Computed values

| Crystal | Symmetry | Method | Remark | Formation energy referenced to the Cmcm phases of Sn₂Te and Ge₂Te [meV/atom] |
|---|---|---|---|---|
| monoclinic Sn₅Ge₃Te₄ | Cm | HSE12s+SOC | doubtful: it includes the strain energy of another functional's geometry | 62.95 |